Simulation summary

Formula & Symmetry & Theory & Remark & Result \\
\hline
VMoTa$_{2}$S$_{8}$ & Pmm2, #25 & HISS & - & computed band gap 0.00 eV \\
Ir$_{3}$RuSc$_{4}$ & Im$\bar{3}$m, #229 & revTPSS & doubtful: it includes the strain energy of another functional's geometry & formation energy -0.89 eV per atom \\
Mo$_{3}$TiTa$_{2}$ & P4/mmm, #123 & LAK & - & formation energy -0.10 eV per atom \\
La$_{2}$Sr$_{2}$O$_{2}$Te$_{3}$ & C2/m, #12 & DFT (r2SCAN) & - & lowest optical phonon at the zone centre (negative if imaginary) 56.93 cm⁻¹; mean electronic relative permittivity 5.900; long-wavelength refractive index (mean over directions) 2.429 \\